formula  space group  system  functional  remark  result
lithium tetrafluoroantimonate  P2₁3, cubic  conduction electrons  HSE06 + SOC  -  Seebeck coefficient at 300 K (doping 1e+18 per cm³) -765 μV/K; Seebeck coefficient at 300 K (doping 1e+19 per cm³) -567 μV/K; Seebeck coefficient at 300 K (doping 1e+20 per cm³) -368 μV/K; Seebeck coefficient at 300 K (doping 1e+21 per cm³) -169 μV/K
SrZn(SeO₄)₂  R-3, rhombohedral  -  HSE06  -  electronic permittivity 3.05; refractive index 1.75; birefringence 0.044; reflectance below the gap 0.074; electronic polarisability 14.9 Å³ per formula unit
MgMnSi₂O₆  C2/c, monoclinic  -  r2SCAN+U  -  nearest neighbours (Si–O) 1.59 Å; nearest neighbours (Mg–O) 2.00 Å; nearest neighbours (Mn–O) 2.10 Å
MgZnS₂  I-42d, tetragonal  -  r²SCAN  -  largest Pockels coefficient 1.03 pm/V; largest n3r 9.81 pm/V; largest n3r over the permittivity along the field 1.34 pm/V
Mg₂MnSnO₆  R3, rhombohedral  -  r2SCAN+U  -  mean phonon frequency (Mg) 340 cm-1; mean phonon frequency (Mn) 337 cm-1; mean phonon frequency (Sn) 211 cm-1; mean phonon frequency (O) 465 cm-1
GeNb₃S₆  P6₃/mcm, hexagonal  -  r²SCAN  -  highest mode slope 3.4 cm-1/GPa; highest mode Gruneisen parameter 0.56; least Gruneisen parameter of modes from 50 cm-1 0.08; bulk modulus 66 GPa
AlWO₄  C2/m, monoclinic  -  HSE06  -  electronic permittivity 4.95; refractive index 2.23; birefringence 0.578; reflectance below the gap 0.144; electronic polarisability 8.07 Å³ per formula unit
RbLiHfS₃  Cmcm, orthorhombic  at 300 K  r²SCAN  -  lattice thermal conductivity 2.7 W/(m K); isotopically pure lattice thermal conductivity 2.7 W/(m K); lattice thermal conductivity in 100 nm grains 2.0 W/(m K); lattice thermal diffusivity 1.7 mm²/s; isochoric heat capacity 1.62 MJ/(m³ K); heat capacity weighted anharmonic linewidth percent of frequency 2.8
Si₃As₄  P-43m, cubic  conduction electrons  r2SCAN + SOC  The undoped crystal's own electrons and holes change the coefficient by 10 μV/K or more up to 10¹⁸ per cm³ at 600 K and up to 10¹⁹ at 900 K, and the second set's often at heavier doping and lower temperature too. Those values hang on the gap, and on giving electrons and holes the same relaxation time. r2SCAN usually makes a gap too narrow. HSE06 gives these bands a gap of 0.92 eV  Seebeck coefficient at 300 K (doping 1e+18 per cm³) -452 μV/K; Seebeck coefficient at 300 K (doping 1e+19 per cm³) -260 μV/K; Seebeck coefficient at 300 K (doping 1e+20 per cm³) -104 μV/K; Seebeck coefficient at 300 K (doping 1e+21 per cm³) -26 μV/K
MnGa₂  P4/mmm, tetragonal  -  r²SCAN  -  rms displacement at 298 K (Mn, c) 0.062 Å; rms displacement at 298 K (Mn, perpendicular to c) 0.072 Å; rms displacement at 298 K (Ga, c) 0.073 Å; rms displacement at 298 K (Ga, perpendicular to c) 0.103 Å
wurtzite boron phosphide  -  B 1s core-level photoemission, reference: ZrB2, in space group 191  r²SCAN  -  binding energy from the valence band top 188.08 eV; binding energy shift 0.18 eV; initial state part of the shift -0.21 eV; screening part of the shift 0.38 eV
ZnIn₂Te₂S₂  P1, triclinic  -  r2SCAN+rVV10 and r2SCAN  signs depend on the cell's orientation  piezoelectric stress coefficient (e21) 0.02 C/m²; piezoelectric stress coefficient (e22) -0.01 C/m²; piezoelectric stress coefficient (e23) 0.01 C/m²; piezoelectric stress coefficient (e24) 0.05 C/m²; piezoelectric stress coefficient (e25) 0.18 C/m²; piezoelectric stress coefficient (e26) 0.03 C/m²
InSbTe₃  R3m, rhombohedral  -  r2SCAN + SOC  The undoped crystal's own electrons and holes change the coefficient by 10 μV/K or more up to 10¹⁹ per cm³ at 300 K, up to 10²⁰ at 600 K and up to 10²⁰ at 900 K, and the second set's often at heavier doping and lower temperature too. Those values, of which some even have their sign reversed, hang on the overlap, and on giving electrons and holes the same relaxation time. r2SCAN can close a real gap. HSE06 gives these bands a gap of 0.12 eV  undoped carriers of each sign (300 K) 1.2e+19 per cm³; undoped carriers of each sign (600 K) 3.5e+19 per cm³; undoped carriers of each sign (900 K) 7.8e+19 per cm³
YWN3  P21/m  at 600 K  r²SCAN  -  lattice thermal conductivity within one 100 nm grain (a) 2.4 W/(m K); lattice thermal conductivity within one 100 nm grain (b) 5.3 W/(m K); lattice thermal conductivity within one 100 nm grain (c) 2.7 W/(m K)
hexalithium uranate  R-3m, rhombohedral  conduction electrons  r2SCAN + SOC  The electrons are so heavy that they may hop rather than move in bands, which the calculation assumes  Seebeck coefficient at 300 K (doping 1e+18 per cm³) -807 μV/K; Seebeck coefficient at 300 K (doping 1e+19 per cm³) -608 μV/K; Seebeck coefficient at 300 K (doping 1e+20 per cm³) -409 μV/K; Seebeck coefficient at 300 K (doping 1e+21 per cm³) -205 μV/K
Li₂Ba₂ThSe₅  C2/m, monoclinic  -  r2SCAN+rVV10  -  volume 27.7 Å³/atom